Cu(111) (bare) versus β-phase Si3N4(0001) terminated by OH at 6.0 per nm² and NH at 6.0 per nm², initial uptake of HfCl4 after the inhibitor acetic acid (100 Pa; a full layer wherever it stays), precursor at 10 Pa by transition-state theory on r2SCAN+rVV10 (no better than guessing on published processes) (remark: this method missed its lab check on sticking probabilities; first steps on ideal surfaces, not a film's selectivity; the limits are for a further step that takes 1 s or no time; the slab has a lower form; this approach missed its lab check on selectivity; uptake on Cu(111) is rough; uptake on hydroxylated Si3N4 may be too low) => lower-bound log₁₀ uptake-rate ratio, Cu(111)/hydroxylated Si3N4, at 150 °C 0.0, lower-bound log₁₀ uptake-rate ratio, Cu(111)/hydroxylated Si3N4, at 250 °C 0.0, upper limit of log10 of the uptake rate on Cu(111) over that on hydroxylated Si3N4 at 150 °C 6.8, upper limit of log10 of the uptake rate on Cu(111) over that on hydroxylated Si3N4 at 250 °C 6.5